DFT results

According to LDA, the (100) surface of GeSc2Te4 in I-4m2 (8.8 Å film) has an electron affinity of 4.52 eV.

According to r2SCAN, the (001) surface of CuGaOS in P2_1/c (d_slab = 14.7 Å) has an electron affinity of 4.01 eV.

At the LDA level, the (100) surface of K2CdSnS4 in C2 (14.2 Å film) shows an electron affinity of 3.99 eV.

According to r2SCAN+SOC, the (010) surface of cesium sodium fluoride (CsNa2F3) in Immm (d_slab = 4.6 Å) has an electron affinity of 0.61 eV.

At the rVV10 level, a sheet of SrHI in P4/nmm (2 layers) shows an electron affinity of 2.87 eV.

At the HISS level, the (100) surface of ordered In0.2Ga0.8P0.8Sb0.2 in Imm2 (d_slab = 7.9 Å) shows an electron affinity of 3.78 eV.

According to HSE03, the (100) surface of rubidium lead oxide (Rb2PbO3) in Pnma (d_slab = 9.1 Å) has an electron affinity of 3.30 eV.

At the r2SCAN level, the (110) surface of ZrNH in F-43m (5.3 Å film) shows an electron affinity of 3.31 eV.

According to MS-B86bl, the (001) surface of lanthanum gallium nitride (La2GaN3) in C2/c (d_slab = 11.9 Å) has an electron affinity of 1.82 eV.

According to HSE06, the (001) surface of intermetallic MgIn4Ga4 in I4/mmm (d_slab = 4.7 Å) (remark: doubtful) has an electron affinity of 4.06 eV.

At the r2SCAN level, the (110) surface of potassium tantalum oxide (KTaO3) in C2/c (d_slab = 7.8 Å) shows an electron affinity of 1.53 eV.

At the PBEsol level, the (101) surface of LaRhAsF in P4/nmm (d_slab = 3.6 Å) shows an electron affinity of 3.51 eV.

According to HISS, the (11-20) surface of lithium beryllium arsenide (LiBeAs) in P6_3mc (d_slab = 5.8 Å) has an electron affinity of 3.66 eV.

According to HSE03, the (010) surface of rubidium palladium sulfide (Rb2Pd3S4) in Fddd (d_slab = 5.4 Å) has an electron affinity of 3.32 eV.

At the PBEsol level, the (001) surface of strontium tin fluoride (SrSnF6) in Fm-3m (d_slab = 4.4 Å) shows an electron affinity of 3.19 eV.

At the HSE06 level, the (100) surface of ordered AlP0.25As0.5Sb0.25 in I-42m (d_slab = 14.4 Å) shows an electron affinity of 4.50 eV.

At the TASK level, a 2D form of BSe in R3m (1L) shows an electron affinity of 2.28 eV.

According to HISS, the (010) surface of silver indium titanium sulfide (AgInTiS3) in Cmcm (d_slab = 22.7 Å) has an electron affinity of 4.07 eV.

According to HSEsol, the (11-20) surface of InAl3P3Sb in R3m (6.1 Å film) has an electron affinity of 4.82 eV.

At the HSE12 level, the (100) surface of Cs2NbSeCl5 in I4mm (7.3 Å film) shows an electron affinity of 3.85 eV.

According to HSE06, the (001) surface of magnesium sulfide (MgS) in P4_2/mnm (d_slab = 10.2 Å) has an electron affinity of 2.58 eV.

According to r2SCAN+D3(BJ), a 2D form of CaS2C2O6F6 in R-3 (number of layers: 2) has an electron affinity of 0.94 eV.

At the HSEsol level, the (11-20) surface of Al2PSb in R3m (6.2 Å film) shows an electron affinity of 4.90 eV.

At the r2SCAN level, the (100) surface of GaAl2BN4 in I-4 (d_slab = 8.5 Å) (remark: doubtful: a missing or small moment may come from starting with too little spin, or none) shows an electron affinity of 5.86 eV.